Ta-Nb-Co-Al compound TaNbCo₃Al₃ [P4mm], ruthenium replacing cobalt (Ru_Co) (next to 4 Al, 4 Co and 4 Ta), 1 out of 12 by r2SCAN → substitution energy -0.93 eV
Zr-Zn-In compound Zr₃ZnIn₂ [P4/mmm], (110) face, thickness t = 6.5 Å by PBEsol → surface energy 1.53 J/m²
Zr-Ni-Ag compound ZrNi₄Ag [F4̄3m], neutral zirconium monovacancy (V_Zr), 24-atom supercell, elemental reference states by HSE06 (remark: doubtful: it includes the strain energy of another functional's geometry) → formation energy 3.89 eV
Ti-V compound TiV [P4/nmm] by HSE06 → computed band gap 0.00 eV
Mg-Ga-Sn compound Mg₅GaSn [P4/mmm], zinc replacing gallium (Zn_Ga), 1 out of 8 by PBEsol → substitution energy 0.29 eV
In₂Ga₂Al₂AsSb₅ [P1] by SCAN (remark: doubtful: it includes the strain energy of another functional's geometry) → formation energy -0.20 eV per atom
WNiSi (tungsten nickel silicide) [Pnma], (001) face, thickness t = 13.9 Å by BEEF-vdW (remark: doubtful: it includes the strain energy of another functional's geometry) → surface energy 2.69 J/m²
Cs₂AgF₅ (cesium silver fluoride) [P4/mmm], barium replacing cesium (Ba_Cs), dopant: Ba, 25% by PBEsol (remark: doubtful: the moment doesn't fit the electron count, so bands are partly filled on this k-mesh) → net spin moment of the cell 2.5 μB, largest spin moment on one atom 0.620 μB
zinc-blende InSb [F-43m], Sr substituting for In, 1 in 16 by r2SCAN+D3(BJ) → computed gap between filled and empty levels 0.000 eV
SrPtAs (strontium platinum arsenide), (112̄0) slab, about 11 Å thick, orientation given in the ordered crystal's axes, with calcium in place of the outermost strontium by r2SCAN → density of states within about 0.2 eV of the Fermi level 0.469 states/eV per atom
Ga₃AlAs₄ (gallium aluminum arsenide) [P2₁], neutral gallium-on-arsenic antisite (Ga_As) (site 4 of 4), 64-atom supercell, elemental reference states by HSE06 (remark: doubtful: it includes the strain energy of another functional's geometry) → formation energy 1.61 eV
Ti-Ru compound Ti₄Ru [R3̄m], (101̄0) face, thickness t = 8.9 Å by r2SCAN+D3(BJ) → density of states within about 0.2 eV of the Fermi level 1.077 states/eV per atom
Nb-W compound NbW [P4/nmm], neutral niobium monovacancy (V_Nb), 32-atom supercell, W-rich conditions by HSE06 (remark: doubtful: it includes the strain energy of another functional's geometry) → formation energy 4.38 eV
CdHg₂Te₃ (cadmium mercury telluride) [F222] by PET-MAD-S 1.6 (machine-learned potential) → formation energy -0.07 eV per atom
Zr-Cu-Ga compound ZrCu₂Ga [P6₃/mmc] by r2SCAN → formation energy -0.37 eV per atom
PdNi5 [P-62m], (10-10) surface, 11.3 Å film by HSE12s → computed band gap 0.00 eV